formula & symmetry & method & maximum PM-phase persistent d-shell moment [μ_B] & max. d-shell μ_inst [μ_B] & mass enhancement factor \\
\hline
tetragonal V6Ga2C & #139 & PBEsol+DMFT & 0.326 & 1.889 & 1.384 \\